DFT results

When BiMnSbO$_{6}$ [P$\bar{3}$1c, no. 163] (T = 300 K) is calculated with r²SCAN+U, the lattice thermal conductivity within one 100 nm grain (a) is 4.7 W/(m K), the lattice thermal conductivity within one 100 nm grain (b) is 4.7 W/(m K) and the lattice thermal conductivity within one 100 nm grain (c) is 3.4 W/(m K). We ran HSE06 + SOC on CuNbO$_{3}$ [P2$_{1}$/c, no. 14] and found that its undoped Seebeck coefficient (900 K) is -740 μV/K. We ran r²SCAN + SOC on holes in BaSr3Ti4O12 [I4mm] and found that its highest power factor over relaxation time (300 K) is 18 ×10¹⁰ W/(m K² s), its highest power factor over relaxation time (600 K) is 50 ×10¹⁰ W/(m K² s) and its highest power factor over relaxation time (900 K) is 73 ×10¹⁰ W/(m K² s). When BaPt [P6$_{3}$/mmc, no. 194] is calculated with r2SCAN meta-GGA, the rms displacement along one axis at 0 K (Ba) is 0.042 Å and the rms displacement along one axis at 0 K (Pt) is 0.037 Å. When electrons in Sr3SbN [P63/mmc] is calculated with r²SCAN + SOC, the Seebeck coefficient at 900 K (doping 1e+18 per cm³) is -656 μV/K, the Seebeck coefficient at 900 K (doping 1e+19 per cm³) is -462 μV/K, the Seebeck coefficient at 900 K (doping 1e+20 per cm³) is -269 μV/K and the Seebeck coefficient at 900 K (doping 1e+21 per cm³) is -112 μV/K. When CaGeTe$_{2}$ [Pm, no. 6] is calculated with r²SCAN and r²SCAN+rVV10 (remark: signs depend on the cell's orientation), the Pockels coefficient (r62) is -51.7 pm/V, the Pockels coefficient (r33) is 22.5 pm/V, the Pockels coefficient (r11) is -14.6 pm/V, the Pockels coefficient (r21) is -10.8 pm/V, the Pockels coefficient (r31) is 4.64 pm/V and the Pockels coefficient (r13) is -3.46 pm/V. When tin selenohypodiphosphate [P2$_{1}$/c, no. 14] is calculated with r²SCAN+rVV10 and r²SCAN, the electron Frohlich coupling is 1.92, the electron polaron binding is 29 meV, the electron polaron mass is 0.83 m_e, the hole Frohlich coupling is 1.95, the hole polaron binding is 30 meV and the hole polaron mass is 0.97 m_e. When Sr3TeSe2 [P-3m1] (at 300 K) is calculated with r²SCAN+rVV10, the lattice thermal conductivity is 8.1 W/(m K), the isotopically pure lattice thermal conductivity is 8.5 W/(m K), the lattice thermal conductivity in 100 nm grains is 5.7 W/(m K), the lattice thermal diffusivity is 6.5 mm²/s, the isochoric heat capacity is 1.24 MJ/(m³ K) and the heat capacity weighted anharmonic linewidth percent of frequency is 0.77. When Zr$_{3}$AlO [Cmcm, no. 63] is calculated with r2SCAN meta-GGA, the root mean square Fermi speed is 0.43 ×10⁶ m/s, the coupling weighted logarithmic mean phonon energy is 21 meV, the coupling weighted root mean square phonon energy is 26 meV, the lambda times mean square phonon energy is 280 meV², the phonon energy below which half of lambda lies is 20 meV and the highest phonon energy is 52 meV. When electrons in Cu2GaAlSe2S2 [C2] is calculated with r²SCAN + SOC, the Seebeck coefficient at 600 K (doping 1e+18 per cm³) is -370 μV/K, the Seebeck coefficient at 600 K (doping 1e+19 per cm³) is -185 μV/K and the Seebeck coefficient at 600 K (doping 1e+20 per cm³) is -71 μV/K. We ran r²SCAN + SOC on LaBiO$_{2}$Te [I4mm, no. 107] (remark: The undoped crystal's own electrons and holes change the coefficient by 10 μV/K or more up to 10¹⁸ per cm³ at 600 K and up to 10¹⁹ at 900 K, and the second set's often at heavier doping and lower temperature too. Those values hang on the gap, and on giving electrons and holes the same relaxation time. r2SCAN usually makes a gap too narrow. HSE06 gives these bands a gap of 1.01 eV) and found that its undoped Seebeck coefficient (a, 600 K) is -146 μV/K, its undoped Seebeck coefficient (a, 900 K) is 5 μV/K, its undoped Seebeck coefficient (c, 600 K) is -713 μV/K and its undoped Seebeck coefficient (c, 900 K) is -562 μV/K. When ordered PbZr$_{0.25}$Ti$_{0.75}$O$_{3}$ [I4mm, no. 107] is calculated with r2SCAN meta-GGA, the mean linear thermal expansion at 300 K is 2.8 ppm/K, the fully quasi harmonic thermal expansion at 300 K is 2.8 ppm/K, the mean Gruneisen parameter at 300 K is 0.17, the thermal pressure at 300 K is 0.43 MPa/K, the zero point swelling is 0.08 % of volume and the volume at 300 K is 13.45 Å³/atom. We ran r2SCAN meta-GGA on ordered ZnTe$_{0.75}$Se$_{0.25}$ [P$\bar{4}$3m, no. 215] and found that its band edge's slope at 300 K (valence edge at a fixed lattice) is 0.14 meV/K, its band edge's zero point shift (valence edge at a fixed lattice) is 24 meV and its band edge's shift at 300 K (valence edge at a fixed lattice) is 55 meV. We ran r²SCAN + SOC on hole-type charge carriers in LaTiSbO$_{6}$ [P312, no. 149] (remark: The holes are so heavy that they may hop rather than move in bands, which the calculation assumes) and found that its Seebeck coefficient at 300 K (doping 1e+18 per cm³) is 824 μV/K, its Seebeck coefficient at 300 K (doping 1e+19 per cm³) is 626 μV/K, its Seebeck coefficient at 300 K (doping 1e+20 per cm³) is 427 μV/K and its Seebeck coefficient at 300 K (doping 1e+21 per cm³) is 226 μV/K. When Al$_{6}$C$_{3}$N$_{2}$ [R$\bar{3}$m, no. 166] (T = 600 K) is calculated with r2SCAN meta-GGA, the cubic forces at classical thermal displacements percent of harmonic is 19, the four phonon percent of heat carrying phonons scattering is 7 and the tunnelling percent of conductivity is 4. We ran r²SCAN + SOC on hole-type charge carriers in inverse spinel magnesium gallate [Imma, no. 74] and found that its Seebeck coefficient at 600 K (doping 1e+18 per cm³) is 795 μV/K, its Seebeck coefficient at 600 K (doping 1e+19 per cm³) is 597 μV/K, its Seebeck coefficient at 600 K (doping 1e+20 per cm³) is 400 μV/K and its Seebeck coefficient at 600 K (doping 1e+21 per cm³) is 218 μV/K.